Calculated properties

crystal & symmetry & case & functional & remark & result \\
\hline
a single In adatom on Zr(0001) & - & - & RPBE & the same calculation in r2SCAN+rVV10 missed its lab check on metal adatoms; the program warned about an electronic state; the slab's magnetism may be an artefact & ΔE$_{ads}$ from the free atom (negative = exothermic) -2.460 eV \\
bare TiN(100) & - & surface Ti atom (bonded to H and 5 N; 0.1 Å above the adsorbate-free surface's top heavy atom) beside the adsorbed product of the step H2S → SH* + H* (H2S dissociates at a bond to H), coverage 0.86 per nm² & r²SCAN ΔSCF on r²SCAN+rVV10 geometries & its lab check passed, but had no case like this; the product may have lower forms & E$_{B}$(Ti 2p3/2) − E$_{B}$(substrate Ti 2p3/2) 0.29 eV; initial-state part of BE(Ti 2p3/2) − BE(substrate Ti 2p3/2) 0.19 eV; ΔBE_final(Ti 2p3/2) vs. substrate peak 0.10 eV \\
Ni$_{2}$Al$_{3}$ & P$\bar{3}$m1 & N bound to the Ni vacancy, N next to 4 Al, including the vacancy's formation, N taken from N2 gas, removed Ni referred to the pure element & r²SCAN+rVV10 on rescaled r²SCAN geometries & not checked against measurements & E$_{sol}$ (no ZPE) 1.45 eV; energy of solution corrected for zero-point vibrations using r2SCAN frequencies 1.46 eV \\
ZrSSe-on-GaSe heterobilayer in the AbbA BcA stacking, ZrSSe planes Se-Zr-S bottom to top & - & sites lettered from the bottom, anions in capitals, strained to a common lattice & LDA & not checked against measurements & d$_{int}$ (distance between the layers' facing atomic planes) 2.954 Å; potential step (top vacuum minus bottom vacuum) -89.8 mV; interlayer shear mode (SM) frequency for rigid layers 17.6 cm⁻¹; out-of-plane rigid-layer mode frequency 33.6 cm⁻¹ \\
amorphous Ga-Zn oxide (Ga:Zn = 1:1) & - & O atom (bonded to 1 Ga and 2 Zn; 2.94 Å from the defect) at an O vacancy holding one H (charge -1; as H on metal; the missing O was bonded to 1 Ga and 2 Zn; nearest metals Ga at 1.7 Å, Zn at 2.0 Å, Zn at 2.3 Å, Zn at 2.8 Å and Ga at 3.6 Å) & r²SCAN & such values missed their lab check; a learned potential made the glass; it may ionize in a larger cell; metals trap two of the electrons & oxygen-17 quadrupolar coupling C_Q 5.12 MHz; asymmetry η$_{Q}$ of the quadrupole coupling tensor 0.20 \\
1,3-cyclohexadiene adsorbed on Rh(111) precovered with 3.0 PF$_{3}$ per nm² & - & 1.01 nm² cell, chd: 1,3-cyclohexadiene & rev-vdW-DF2 & - & net atoms-in-molecules (AIM) charge of the adsorbate 0.01 e; Δφ on adsorption -0.62 eV; highest adsorbate normal-mode frequency (harmonic approximation) 3077 cm⁻¹ \\
bare wurtzite ZnO(10$\bar{1}$0) surface & - & surface O atom (bonded to 3 Zn, and to Sn of the adsorbate; 0.1 Å below the adsorbate-free surface's top heavy atom) beside the adsorbed product of the step Sn(NMe2)4 → Sn(NMe2)3* + NMe2*, coverage 0.75 per nm² & r²SCAN ΔSCF on r²SCAN+rVV10 geometries & its lab check passed, but had no case like this; the product may have lower forms & O 1s binding energy (referenced to the vacuum level of the adsorbate-free surface, calibrated to one measured line) 535.54 eV; E$_{B}$(O 1s) − E$_{B}$(substrate O 1s) 0.07 eV; initial-state part of BE(O 1s) − BE(substrate O 1s) 0.05 eV; ΔBE_final(O 1s) vs. substrate peak 0.02 eV \\
gas-phase reaction [IrCl(cod)]2 → 2 IrCl(cod) & - & cod: 1,5-cyclooctadiene & a collision-limit estimate on r²SCAN-D4//PBE0-D3(BJ) & not checked against measurements & log10(k∞,max/s⁻¹) at 200 °C -7.0; log10(k∞,max/s⁻¹) at 300 °C -2.1; log10(k∞,max/s⁻¹) at 400 °C 1.3 \\
cyclo[CH2CH2CH2CHCH2CH2CHCH] adsorbed on Ir(100) & - & - & r²SCAN+rVV10//rev-vdW-DF2 & the same calculation in rev-vdW-DF2 missed its lab check & ΔE$_{form}$ (ref. CH$_{4}$(g) and H$_{2}$(g)) 5.77 eV \\
diffusion of N along the Σ11 (113)[1$\bar{1}$0] symmetric tilt GB in fcc Cu & - & - & r²SCAN & this method missed its lab check & activation energy for migration of interstitial N along [1$\bar{1}$0] 0.99 eV; activation energy for migration of interstitial N along [33$\bar{2}$] 1.22 eV \\
a 2-atom Bi cluster on bare Ge(100), with buckled dimers (p(2×2)) & - & lowest form found, unreacted with the surface & HSE06+D3(BJ)//r²SCAN+rVV10 & the same calculation in r2SCAN+rVV10 missed its lab check & average binding energy per atom of the supported cluster, free-atom reference (positive = bound) 3.14 eV \\
aqueous HF$_{2}$⁻ etching of the ring Si–Si bond SiH(OH)-SiH$_{2}$ in SiH(OH)(SiH$_{2}$)$_{5}$, a cluster model of a-Si & - & 3 further explicit waters, etchant at 1 mol/L, associative path & PBE0-D3(BJ)/SMD//B3LYP-D4 & this method missed its lab check & relative Gibbs energy of the post-reaction complex (25 °C, separated reactants as zero) -64.2 kJ mol⁻¹ \\
product complex of the gas-phase abstraction Ti(N(CH3)2)2Cl2 + O → Ti(CH3NCH2)(N(CH3)2)Cl2 + OH & - & triplet & PW6B95-D3(BJ)//ωB97X-D3(BJ) & not checked against measurements & relative enthalpy at 298 K (vs. separated reactants) -360.7 kJ mol⁻¹ \\
HfZrO4 & Pc & Sc on Hf's site next to interstitial H, an ordered alloy, in its lowest form at each charge & r²SCAN & not checked against measurements & V$_{rel}$ (q = 0) 1.6 Å3; biaxial strain coefficient of the formation energy, (001) plane, tensile strain positive, charge state q = 0 -13 meV/%; slope of defect formation energy vs. axial tensile strain, uniaxial stress in the [100] direction, q = 0 -4 meV/% \\
amorphous indium gallium oxide with an atomic In:Ga ratio of 1:5 & - & O atom (neighbours Ga at 1.88 Å (which has 5 O), Ga at 2.01 Å (5 O), In at 2.23 Å (5 O), In at 2.65 Å (6 O)), defect-free, quenched sample 5, 1 eV broadening, energy scale calibrated to ZnO's measured peak & r²SCAN with a full core hole & such values missed their lab check; a learned potential made the glass & O K-edge onset energy (σ = 0.25 Mb) 531.98 eV; center of mass of the O K-edge XAS spectrum between 528 and 548 eV 538.55 eV; energy of the 1st of 3 peaks in the oxygen K-edge X-ray absorption spectrum 534.1 eV; energy of the 2nd of 3 maxima in the oxygen K-edge X-ray absorption spectrum 538.9 eV; position of the 3rd of 3 oxygen K-edge X-ray absorption peaks 541.2 eV \\
abstraction reaction ZrF$_{4}$ + GeH$_{3}$ → ZrF$_{3}$ + GeH$_{3}$F in the gas phase & - & - & transition-state theory with Eckart tunneling on CCSD(T)//ωB97X-D3(BJ) & not checked against measurements; its basis overbinds saddles with such heavy atoms, so the barrier is probably too low & log10 of the high-pressure-limit rate constant (cm³ molecule⁻¹ s⁻¹) at 100 °C -26.3; log10 of the high-pressure-limit rate constant (cm³ molecule⁻¹ s⁻¹) at 200 °C -23.1; log10 of the high-pressure-limit rate constant (cm³ molecule⁻¹ s⁻¹) at 300 °C -21.3; log10 of the high-pressure-limit rate constant (cm³ molecule⁻¹ s⁻¹) at 400 °C -20.0 \\
the reaction Hf(NH2)F4* → Hf(HF)(NH)F3* on Hf/N-terminated HfN(100) & - & - & RPBE//rev-vdW-DF2 & this method puts whole depositions too far uphill & reaction energy for separately adsorbed reactants and products 2.31 eV \\
phosphosilicate glass with one P to eight Si (modelled as Si32P4O74) & - & reaction Si-O + CH3OH → Si-OCH3 + H-O of one molecule with one Si-O bond, at one 1.62 Å bond picked as typical, with the attacked Si bonded to 4 O, and the leaving O to 2 Si at an angle of 131° to the bond & rev-vdW-DF2 on r²SCAN+rVV10 geometries & the same calculation in r2SCAN+rVV10 missed its lab check on reaction energies; the glass is a bond-switching model & energy of the product minus that of the free molecule plus the empty glass 0.65 eV \\
initially clean W(110) with 7.1 Cl atoms added per nm² & - & recoil ejection of W from the surface, kick along the outward normal to the W atom, which has 10 W-W and 2 W-Cl bonds to the surface and lies 1.93 Å below the highest atom, 0.85 nm² cell at 0 K, one trajectory after a recoil of 13.18 eV, the departing fragment being the kicked atoms with any ligands that hung on them, less any that have broken away & r²SCAN molecular dynamics & - & fragment rise at 15.07 fs 0.55 Å; fragment rise at 31.36 fs 1.08 Å; fragment rise at 47.26 fs 1.53 Å; fragment rise at 69.23 fs 2.06 Å; fragment rise at 95 fs 2.58 Å; fragment rise at 121.79 fs 3.03 Å \\
one extra W atom in phosphosilicate glass whose P:Si atomic ratio is 1:8 & - & charge 0, mean over cells' lowest sites & r²SCAN+rVV10 on r²SCAN geometries & not checked against measurements; the glass is a bond-switching model & heat of solution relative to bulk W 2.71 eV; formation energy with μ_W set to the energy of an isolated W atom -5.65 eV \\
amorphous InGaZnO_x (In/Ga/Zn molar ratio 1/2/1) & - & Ga atom (bonded to 4 O; 3.89 Å from the defect) at interstitial H (charge -1; as H on metal; nearest metals Ga at 1.6 Å, Zn at 2.1 Å, In at 2.8 Å, Zn at 3.0 Å and Zn at 3.2 Å) & r²SCAN & not checked against measurements; a learned potential made the glass; usually not the lowest form at this charge; without the cell's charged background, about 0.2 eV higher per unit of positive charge; with the core hole its sign may differ & Ga 1s binding energy shift without final-state effects, relative to the Ga average in the defect-free film -0.05 eV; Ga 1s BE shift (initial state only, same atom, defective minus pristine) -0.22 eV \\
wurtzite GaN & P6$_{3}$mc & Fe$_{Ga}$–N$_{i}$ complex, in its lowest form at each charge & HSE & not checked against measurements & thermodynamic transition level ε(0/-1) relative to the valence band maximum at a hydrostatic volumetric strain of -1.5% 2.561 eV; thermodynamic transition level ε(0/-1) relative to the valence band maximum at a hydrostatic volumetric strain of +1.5% 2.574 eV; (0/-1) charge transition level above the VBM at -2% biaxial strain in the (001) plane 2.770 eV; (0/-1) charge transition level above the VBM at +2% biaxial strain in the (001) plane 2.252 eV; CTL (0/-1) from the valence band edge at -1% strain, [100] uniaxial loading, most favourable orientation 2.579 eV; CTL (0/-1) from the valence band edge at +1% strain, [100] uniaxial loading, most favourable orientation 2.481 eV \\
the aqueous oxidation of the Si-Si bond of SiH(SiH3)2-SiH3 (a cluster model of silicon) by HO2⁻ & - & no further explicit waters, etchant at 1 mol/L, multistep oxidation & ωB97M-V/SMD//B3LYP-D4 & this method missed its lab check; no saddle was found, so a constrained structure stands in for it; with so few waters the separated reactants lie too high, so the etchant seems too reactive & E$_{el}$(TS1, Si-O formation) − E$_{el}$(separated reactants) -28.6 kJ mol⁻¹ \\
rock-salt MgO & - & N$_{O}$–Na$_{Mg}$ complex, charge -1, spin 1/2, about C4v symmetry, nucleus: Mg with 5 O at 2.09 to 2.14 Å and 1 N at 2.12 Å, 2.12 Å from the atom with the most spin, mean of 4 alike & HSE & the isotropic part lacks core polarization & ²⁵Mg A-tensor eigenvalue closest to zero 3.11 MHz; principal value of A(²⁵Mg) with the second-largest magnitude 3.67 MHz; magnesium-25 hyperfine interaction along the principal axis of strongest coupling 3.77 MHz \\
α-cristobalite SiO2(101) with 4.9 single silanols per nm² & - & band of the symmetric C-H stretch of CH3 bonded to C (6 modes per cell) at the reacting site after the step O-H* + Hf(NEt2)4 → O-Hf(NEt2)3* + HNEt2, 1.6 nm² cell & rev-vdW-DF2 & such values missed their lab check in r2SCAN+rVV10; the product may have lower forms & mean harmonic wavenumber weighted by IR intensity 2937 cm⁻¹ \\
hydroxylated (0001) surface of α-Al$_{2}$O$_{3}$ with a bridging OH density of 15.3 nm⁻² & - & C atom (bonded to H and 2 C; one of 7 alike) of intact adsorbed MgCp2, coverage 0.73 per nm² & PBEsol ΔSCF on r²SCAN+rVV10 geometries & its lab check passed, but had no case like this; partly dissociated, with a bond stretched by over 18% & C 1s binding energy (referenced to the vacuum level of the adsorbate-free surface, calibrated to one measured line) 287.08 eV \\
HfO2 & Pca21 & Ti on Hf's site next to Zr on Hf's site, charge +1, spin 1/2, about C1 symmetry, nucleus: Ti with 7 O at 1.88 to 2.27 Å, part of the defect, 2.15 Å from the atom with the most spin & DD-PBE0 on HSE06 geometries & transition-metal guests' couplings missed their lab check; a lower, rearranged state exists; the electron may be partly the host's own; the orbital term is left out, and may be large & ⁴⁷Ti anisotropic hyperfine coupling b (A∥ = a + 2b) -0.23 MHz \\
TiN(001)/a-Al$_{2}$O$_{3}$/TiN(001) stack & - & Ti atom (bonded to 6 N at 2.01 to 2.26 Å; bonded to the added N; in the electrode's outer plane) at N on O's site (2.1 Å into the amorphous Al2O3 from the electrode's outer plane) in a stack & r²SCAN ΔSCF & atoms' shifts narrowly missed their lab check; one small model of the interface; the stack has a lower, rebuilt form & Ti 2p chemical shift relative to the same atom in the absence of the defect 0.23 eV \\
4H-SiC & P63mc & P on Si's site next to S on C's site, 4H polytype, charge +1, on the Si site with 4 C at 1.88 to 1.89 Å and the C site with 4 Si at 1.88 to 1.90 Å, atom: P with 3 C at 1.81 Å and 3 Si at 2.47 to 2.48 Å, part of the defect & HSE06 ΔSCF on r²SCAN geometries & such values missed their lab check, which had only other elements & P 2p core-level shift with respect to P_Si in the +1 charge state -1.83 eV \\
amorphous Al$_{2}$O$_{3}$ on ($\bar{2}$01) β-Ga$_{2}$O$_{3}$ & - & interstitial H (charge -1; 1.1 Å into the amorphous Al2O3 from the interface; nearest its centre are H at 0.0 Å, Ga at 1.6 Å and Al at 2.3 Å) in a stack & PBEsol on HSE06 geometries & atoms' shifts narrowly missed their lab check; one small model of the interface; the glass has partly ordered & change in initial-state Ga 2p binding energy caused by the defect at one atom 1.6 Å from its centre -0.90 eV; change in initial-state Al 2p binding energy caused by the defect at one atom 2.3 Å from its centre -0.36 eV; change in initial-state O 1s binding energy caused by the defect at one atom 2.3 Å from its centre -0.44 eV; change in initial-state Al 2p binding energy caused by the defect at one atom 2.5 Å from its centre -0.34 eV; change in initial-state O 1s binding energy caused by the defect at one atom 2.5 Å from its centre -1.04 eV; defect-induced initial-state O 1s binding-energy shift for one atom 2.6 Å from the defect center (3rd highest value among 3 site types at that distance) -0.98 eV \\
Si$_{3}$H$_{8}$ on NiSi$_{2}$(111) with Si termination and an Cl precoverage of 8.7 per nm² & - & 1.15 nm² cell & rev-vdW-DF2 & the surface itself rearranges & longest Si-H bond length in the adsorbate 1.50 Å; silicon–silicon bond length in the adsorbate 2.35 Å \\
amorphous InGaZnO_x (In/Ga/Zn molar ratio 1/1/2) & - & O atom (neighbours Ga at 1.76 Å (which has 3 O), Zn at 1.97 Å (4 O), Zn at 2.02 Å (5 O); 2.72 Å from the defect) at an O vacancy holding one H (charge +1; as H on metal; the missing O was bonded to 2 Ga and 1 Zn; nearest metals Ga at 1.7 Å, Zn at 2.1 Å, Ga at 2.4 Å, Zn at 3.5 Å and Zn at 3.6 Å) & LAK ΔSCF on r²SCAN geometries & not checked against measurements; a learned potential made the glass; without the cell's charged background, about 0.2 eV higher per unit of positive charge & core-electron binding energy shift ΔCEBE of O 1s from the O mean in the defect-free film 0.14 eV \\